At the r²SCAN on r²SCAN+rVV10 geometries level, a surface Hf atom (bonded to 6 O, and to F of the adsorbate; 1.1 Å below the adsorbate-free surface's top heavy atom) beside reacted MoF6 (split into F5MoO (with O from the slab, on Hf) and F (on Hf)) on (001)-oriented monoclinic HfO2 after surface hydroxylation (7.6 × 10¹⁴ OH/cm² in bridging sites) (adsorption density 0.95 nm⁻²) (remark: other products may be lower) shows a net Bader charge of the hafnium atom in the ground state of 2.68 e and a q_Bader(Hf) with the core hole (hole charge included) of 2.85 e.